Simulation summary

LuCo2Ni [P4/mmm] by GGA-PBEsol → magnetization M 0.64 μ_B/atom
Sr2MgAl7 [P-4m2] by GGA-PBEsol → enthalpy of formation -0.21 eV atom⁻¹
C4H5NO4S [P-1], +2% biaxial strain in the (100) plane, other dimensions held by HISS → computed Eg (direct) 5.524 eV
MgPb4S4Se [R3m] by TPSS → electron effective mass 0.25 m₀
1T-titanium diselenide by rev-vdW-DF2 → reflectivity at 589 nm 29.62 %, refractive index at 589 nm 2.341, k at 589 nm 1.464, refractive index at 193 nm 0.958, k at 193 nm 1.482 [experiment: refractive index = 5.92]
WMoO6 [R3m] by GGA-PBEsol → enthalpy of formation -2.07 eV atom⁻¹
Ta4V3 [P6/mmm] by r²SCAN → near-Fermi-level density of states (DOS, window half-width ≈ 0.2 eV) 0.971 states/eV per atom, G_Hill 59.77 GPa, E_Hill 163.3 GPa, C11 263.4 GPa, C12 173.6 GPa, C13 157.0 GPa
Cu2In2Te3S [C2] by HSE → computed energy gap 0.97 eV